Computed values

Formula; Space group; Functional; Bulk modulus [GPa]
Ti4Ge3N8; R-3m; DFT (r2SCAN); 120
CdSe2O5; P21/c; r2SCAN+rVV10; 20
V2IrAlO8; C2/m; r2SCAN+U; 116
GdK2Br5; Pnma; DFT (r2SCAN); 19